Crystal	Symmetry	Case	Functional	Remark	Result
Sr3Al2P4	C2/c	-	r2SCAN	-	volume 24.9 Å³/atom
Mg5Pt3	Cmmm, No. 65	-	r2SCAN	doubtful: the k-mesh, or the interpolation on it, may be too coarse	lattice constant a 6.981 Å; lattice constant b 8.737 Å; lattice constant c 4.323 Å
SrMg2H6	P-31m, No. 162	-1.5% isotropic strain within the (11-20) plane	HSE06	-	lowest optical phonon at the zone centre (negative if imaginary) 99.63 cm⁻¹
dizirconium silicide	I4/mcm, No. 140	-	AM05	-	density of states within about 0.2 eV of the Fermi level 0.507 states/eV per atom
CoNiCu8	P2/m, No. 10	-	HSE06	-	formation energy -0.01 eV/atom
CaAg2SiSTe3	Cm, No. 8	-	HSE06	-	volume 30.0 Å³/atom
K2SnZn2Te4	C2/m	-	r2SCAN+SOC	doubtful	mean electron effective mass 0.39 m_e
PbCdSn2Te4	P2/m, No. 10	-	BEEF-vdW	-	calculated band gap 0.00 eV